r2SCAN predicts that the V_Al–B complex in TiAl (titanium aluminide) [P4/mmm] (B next to 8 Ti and 4 Al) (remark: run without spin, though r2SCAN would give the crystal moments) has a q_Bader(B) of -1.55 e and a volume of the B atom's Bader basin of 17.7 Å3.
r2SCAN gives the complex formed by a B atom occupying an Al lattice site and interstitial N in w-aluminum nitride (charge +3, atom: B with 3 N at 1.45 to 1.48 Å, part of the defect) a B Bader charge q (ground state) of 2.19 e.
r2SCAN on r2SCAN+rVV10 geometries predicts that a B atom (in B2H5; bonded to 3 H and B, and to 2 Ru of the surface) of reacted B2H6 (split into B2H5 (on Ru) and H (on Ru)) on uncovered (0001) face of ruthenium (coverage 0.99 per nm²) (remark: other products may be lower) has a ground-state q_Bader(B) of 1.16 e, a QTAIM charge of B in the presence of the core hole, including the hole's charge of -0.37 e and a Bader electrons gained by the adsorbate upon core-hole creation (overestimates the charge transfer) of 0.99.
r2SCAN predicts that interstitial B in 4H-SiC [P63mc] (4H polytype, charge +1, atom: B with 3 C at 1.74 Å and 6 Si at 2.21 to 2.27 Å, part of the defect) has a B Bader charge q (ground state) of 0.70 e.
r2SCAN gives H at an interstitial site in h-boron nitride [P6_3/mmc] (at the measured lattice, charge +1, atom: B with 3 N at 1.42 to 1.53 Å, 2.0 Å from the defect) a B Bader charge q (ground state) of 2.21 e and a change in B Bader charge relative to the perfect crystal of -0.01 e.
r2SCAN (VASP) gives B replacing Ga at the coherent twin interface with (111) twin plane in GaAs (gallium(III) arsenide) [F-43m] (a rotation twin, charge 0) a Bader charge of B at the site nearest the fault plane of 0.2 e, a closest boron–arsenic contact at the position nearest the plane of the fault of 2.170 Å, a B off-site displacement (site nearest the fault plane) of 0.01 Å, a Bader charge of B far from the fault of 0.2 e, a d_min(B–As) far from the fault of 2.168 Å and an off-center displacement of B far from the fault of 0.00 Å.
r2SCAN (VASP) predicts that B replacing Si at the coherent twin interface with (111) twin plane in Si (silicon) [Fd-3m] (charge -1) has a Bader charge of B at the site nearest the fault plane of -1.2 e, a closest boron–silicon contact at the position nearest the plane of the fault of 2.083 Å, a B off-site displacement (site nearest the fault plane) of 0.00 Å, a Bader charge of B far from the fault of -1.2 e, a d_min(B–Si) far from the fault of 2.084 Å and an off-center displacement of B far from the fault of 0.00 Å.
r2SCAN on r2SCAN+rVV10 geometries predicts that a B atom (bonded to 3 C, and to O of the surface) of intact adsorbed BMe3 on amorphous Al2O3 with 7.2 OH per nm² (coverage 0.90 per nm²) (remark: one small patch, and a learned potential made the glass; the surface is metastable, as it has a lower form) has a ground-state q_Bader(B) of 2.03 e, a QTAIM charge of B in the presence of the core hole, including the hole's charge of 0.42 e and a Bader electrons gained by the adsorbate upon core-hole creation (overestimates the charge transfer) of 0.32.
r2SCAN gives B on Mg's site next to interstitial H in MgO [Fm-3m] (charge +2, atom: B with 3 O at 1.39 to 1.40 Å and 3 Mg at 2.39 to 2.42 Å, part of the defect) a B Bader charge q (ground state) of 2.32 e.
r2SCAN predicts that B at an interstitial site in TiN (titanium mononitride) [Fm-3m] (most stable site, B next to 3 N and 1 Ti) has a q_Bader(B) of 1.73 e and a volume of the B atom's Bader basin of 2.4 Å3.
r2SCAN (VASP) gives substitutional B on the Ga site at the (111) intrinsic stacking fault in GaP (gallium(III) phosphide) [F-43m] (charge 0) a Bader charge of B at the site nearest the fault plane of 0.5 e, a closest boron–phosphorus contact at the position nearest the plane of the fault of 2.069 Å, a B off-site displacement (site nearest the fault plane) of 0.01 Å, a Bader charge of B far from the fault of 0.5 e, a d_min(B–P) far from the fault of 2.068 Å and an off-center displacement of B far from the fault of 0.00 Å.
r2SCAN on r2SCAN+rVV10 geometries predicts that a B atom (bonded to 3 F) of gaseous boron trifluoride (BF3) (isolated molecule) has a ground-state q_Bader(B) of 2.45 e and a QTAIM charge of B in the presence of the core hole, including the hole's charge of 2.49 e.